First-principles data

When a V_S⁰ center (site 3 of 5) in 15R-ZnS (R3m) (in the sulfur-rich limit, using a cell of 40 atoms) is calculated with LDA, the E_f is 4.04 eV.

We ran PBE on a neutral Na vacancy in O3-NaRhO2 (R-3m) (28-atom cell, from the pure elements) (remark: doubtful: it includes the strain energy of another functional's geometry) and found that its E_f is 2.05 eV.

When a neutral Mo-on-W antisite in WMoSeTe3 (P3m1) (24-atom cell, from the pure elements) is calculated with PET-MAD-S 1.6 (machine-learned potential) (remark: doubtful: it includes the strain energy of another functional's geometry), the E_f is -0.56 eV.

We ran WC on a Ga_Al⁰ center (site 2 of 4) in GaAl2P2As (P1) (24-atom cell, μi = μi(pure element)) (remark: doubtful: it includes the strain energy of another functional's geometry) and found that its E_f is 0.39 eV.